DFT results

According to rVV10, ZrPtS2Se2 (space group P-3m1) has a shear modulus (Hill average) of 24.16 GPa, a Young's modulus (Hill average) of 60.50 GPa, an elastic constant C11 of 130.8 GPa, an elastic constant C12 of 35.29 GPa, an elastic constant C13 of 17.20 GPa and an elastic constant C33 of 37.48 GPa.

According to DFT-PBEsol, CaAlInO4 (space group P2_1/m) has a shear modulus (Hill average) of 49.17 GPa, a Young's modulus (Hill average) of 130.6 GPa, a highest zone-centre vibration of the computed cell of 678.6 cm⁻¹, an energy of mixing from CaAl2O4 and CaIn2O4 in the P21/m structure of 26.3 meV/atom, a Poisson's ratio (Hill average) of 0.328 and a longitudinal speed of sound in a polycrystal of 6.304 km/s.

According to PET-MAD-S 1.6 (machine-learned potential), Cd4ZnSTe4 (space group R3m) has a shear modulus (Hill average) of 15.37 GPa, a Young's modulus (Hill average) of 41.14 GPa, an elastic constant C11 of 66.04 GPa, an elastic constant C12 of 30.41 GPa, an elastic constant C13 of 27.97 GPa and an elastic constant C33 of 76.79 GPa.

At the PET-MAD-S 1.6 (machine-learned potential) level, LiGaSi (space group P6_3/mmc) shows a shear modulus (Hill average) of 22.77 GPa, a Young's modulus (Hill average) of 58.52 GPa, an elastic constant C11 of 162.3 GPa, an elastic constant C12 of 59.66 GPa, an elastic constant C13 of 8.42 GPa and an elastic constant C33 of 40.92 GPa.

At the PET-OMat-S (machine-learned potential) level, VCr7 (space group I4/mmm) shows a shear modulus (Hill average) of 106.6 GPa, a Young's modulus (Hill average) of 274.6 GPa, an elastic constant C11 of 350.0 GPa, an elastic constant C12 of 185.8 GPa, an elastic constant C13 of 113.8 GPa and an elastic constant C33 of 421.0 GPa.

At the PET-OMAD-S (machine-learned potential) level, In2Ga2AlP5 (space group Imm2) shows a shear modulus (Hill average) of 36.10 GPa, a Young's modulus (Hill average) of 93.00 GPa, a Poisson's ratio (Hill average) of 0.288, a Vickers hardness (empirical estimate) of 5.450 GPa, a longitudinal speed of sound in a polycrystal of 5.420 km/s and a transverse speed of sound in a polycrystal of 2.957 km/s.

At the MACE-MPA-0 (machine-learned potential) level, double antiperovskite Na6OSI2 shows a shear modulus (Hill average) of 15.15 GPa, a Young's modulus (Hill average) of 37.08 GPa, an elastic constant C11 of 45.87 GPa, an elastic constant C12 of 10.65 GPa, an elastic constant C44 of 13.70 GPa and a Poisson's ratio (Hill average) of 0.224.

According to DFT-PBEsol, RbI (space group F-43m) has a shear modulus (Hill average) of 0.56 GPa, a Young's modulus (Hill average) of 1.63 GPa, an energy relative to the rocksalt structure of 114.7 meV/atom and a Poisson's ratio (Hill average) of 0.461. Experimentally, RbI (Fm-3m) has a shear modulus of 4.9 GPa (polycrystal, 298 K), a Young's modulus of 13 GPa (polycrystal, 298 K) and a Poisson's ratio of 0.31 (polycrystal, 298 K).

According to PET-MAD-S 1.6 (machine-learned potential), Ta5MoPt2 (space group P-4m2) has a shear modulus (Hill average) of 57.48 GPa, a Young's modulus (Hill average) of 157.0 GPa, a highest zone-centre vibration of the computed cell of 255.6 cm⁻¹, an energy of mixing from Mo3Pt and Ta3Pt in the Pm-3n structure of -30.82 meV/atom, a Poisson's ratio (Hill average) of 0.366 and a longitudinal speed of sound in a polycrystal of 3.973 km/s.

At the MACE-MPA-0 (machine-learned potential) level, Mo2PtRh (space group I4/mmm) shows a shear modulus (Hill average) of 151.3 GPa, a Young's modulus (Hill average) of 385.3 GPa, an elastic constant C11 of 424.3 GPa, an elastic constant C12 of 251.6 GPa, an elastic constant C13 of 180.1 GPa and an elastic constant C33 of 477.6 GPa.

According to PET-OMAD-S (machine-learned potential), Be2AsP7 (space group P1) has a shear modulus (Hill average) of 39.05 GPa, a Young's modulus (Hill average) of 94.42 GPa, a Poisson's ratio (Hill average) of 0.209, a longitudinal speed of sound in a polycrystal of 5.914 km/s, a transverse speed of sound in a polycrystal of 3.588 km/s and an elastic Debye temperature of 459.5 K.

At the SevenNet-0 (machine-learned potential) level, BaPt2Al2 (space group I4/mmm) shows a shear modulus (Hill average) of 16.34 GPa, a Young's modulus (Hill average) of 45.61 GPa, an elastic constant C11 of 86.33 GPa, an elastic constant C12 of 52.13 GPa, an elastic constant C13 of 75.05 GPa and an elastic constant C33 of 118.8 GPa.

At the rigid-ion Morse (force field) level, LiFeSn2O6 (space group R3) (remark: not the ground state) shows a shear modulus (Hill average) of 77.90 GPa, a Young's modulus (Hill average) of 200.2 GPa, an elastic constant C11 of 292.6 GPa, an elastic constant C12 of 111.9 GPa, an elastic constant C13 of 88.82 GPa and an elastic constant C33 of 243.1 GPa.

At the MACE-MPA-0 (machine-learned potential) level, LaPt2AgSi2 (space group P-3m1) shows a shear modulus (Hill average) of 42.00 GPa, a Young's modulus (Hill average) of 112.6 GPa, an elastic constant C11 of 205.0 GPa, an elastic constant C12 of 101.8 GPa, an elastic constant C13 of 85.54 GPa and an elastic constant C33 of 135.1 GPa.

According to DFT-PBEsol, Ga3BN2P2 (space group Pm) has a shear modulus (Hill average) of 83.33 GPa, a Young's modulus (Hill average) of 207.4 GPa, a Poisson's ratio (Hill average) of 0.245, a Vickers hardness (empirical estimate) of 12.58 GPa, a longitudinal speed of sound in a polycrystal of 7.191 km/s and a transverse speed of sound in a polycrystal of 4.181 km/s.

According to PET-OMat-S (machine-learned potential), Cd4TaNbN6 (space group C2) has a shear modulus (Hill average) of 33.24 GPa, a Young's modulus (Hill average) of 91.11 GPa, a Poisson's ratio (Hill average) of 0.371, a longitudinal speed of sound in a polycrystal of 4.714 km/s, a transverse speed of sound in a polycrystal of 2.137 km/s and an elastic Debye temperature of 288.6 K.